Computed values

Calculations on a Mg₁₃Mn₁₇O₄₈(001) slab (space group No. 2) (on: anion) with r²SCAN+U yield a ΔE_H* (anion site) of -2.99 eV.
With r²SCAN+U, we obtain for a Sc₂VO₅(011) slab (space group No. 1) a ΔE_H* (anion site) of -0.88 eV.
Calculations on the (11-20) surface of Ba4IrO6 (space group R-3c) with r2SCAN meta-GGA yield a ΔE_H* (anion site) of -0.89 eV.
With r²SCAN+U, we obtain for the (120) surface of Ca8Cr7VO32 (space group I222) (on: anion) a ΔE_H* (anion site) of -2.87 eV.
With r²SCAN+U, we obtain for a La₄Ni₃O₉(010) slab (space group No. 36) (on: anion) a ΔE_H* (anion site) of -0.35 eV.
Calculations on a BiInSn₂O₈(001) slab (space group No. 71) (on: anion) with r2SCAN meta-GGA yield a ΔE_H* (anion site) of -2.53 eV.
With r²SCAN+U with 1.3 eV on Co, we obtain for a CoVO₄(011) slab (space group No. 63) (on: anion, u: Co 1.3) a ΔE_H* (anion site) of -1.53 eV.
Calculations on a V₇SiO₂₀(100) slab (space group No. 2) (on: anion) with r²SCAN+U yield a ΔE_H* (anion site) of -2.75 eV.